Simulation summary

Ethanol adsorbed on a-SiO₂ with an OH site density of 4.1 sites/nm² (in-plane cell area 1.45 nm²) was studied in ωB97M-V//r2SCAN+rVV10 (remark: not checked against measurements; one patch of a glass that a learned potential made; the slab has a lower form), where its molecular adsorption energy (negative if bound) equals -0.96 eV.